Calculated properties

Task: estimate the LAK on r2SCAN+rVV10 geometries result for Sb-doped 2H-WSe2 (P63/mmc, 6.25% of Se sites substituted, 2.0×10²¹ cm⁻³) (bulk layered crystal, periodic array of neutral dopants, at the undoped r2SCAN+rVV10 lattice, no spin-orbit coupling) (remark: not checked against measurements).
Answer: free-hole density normalized to the dopant density (p/N_dop) 1